Crystal & Case & Method & Remark & Outward normal displacement Δz of GeH2SiF3 at 625.3 fs [angstrom] & Outward normal displacement Δz of GeH2SiF3 at 712.3 fs [angstrom] & Outward normal displacement Δz of GeH2SiF3 at 790.3 fs [angstrom] \\
\hline
Si0.5Ge0.5(100)(2×1) with one H at each end of every dimer, after taking up 4.9 × 10¹⁴ HF/cm² & recoil ejection of GeH2SiF3 from the surface, single trajectory, recoil energy 4.507 eV, whole GeH2SiF3 group kicked along the outward surface normal, 1 Ge–Si bond to the surface, group's Ge atom 1.66 Å below the topmost atom, 1.22 nm² cell, 0 K & r2SCAN molecular dynamics & may be off, as the trajectory didn't conserve energy well & 3.5 & 4.01 & 4.5 \\